First-principles data

amorphous SiO2 surface with OH at an areal density of 4.1 nm⁻², surface O atom (bonded to Si, and to Si of the adsorbate; accepting an H bond from O; 1.1 Å below the adsorbate-free surface's top heavy atom) beside reacted SiCl2 (inserted into a surface Si-O bond), areal coverage of 0.69 per square nanometer by PBEsol ΔSCF on r2SCAN+rVV10 geometries (remark: its lab check passed, but had no case like this; one small patch, and a learned potential made the glass; the surface is metastable, as it has a lower form; other products may be lower) → core-level O 1s binding energy (from the vacuum level of the adsorbate-free surface, calibrated to one measured line) 538.32 eV, core-level O 1s binding-energy shift (relative to the substrate's own line) 0.16 eV
bare α-Al2O3(0001), surface O atom (bonded to H and 3 Al; 0.1 Å below the adsorbate-free surface's top heavy atom) beside reacted H2S (split into SH (on Al) and H (on O)), coverage 0.73 per nm² by PBEsol ΔSCF on r2SCAN+rVV10 geometries (remark: its lab check passed, but had no case like this; other products may be lower) → core-level O 1s binding energy (from the vacuum level of the adsorbate-free surface, calibrated to one measured line) 537.81 eV, core-level O 1s binding-energy shift (relative to the substrate's own line) 2.35 eV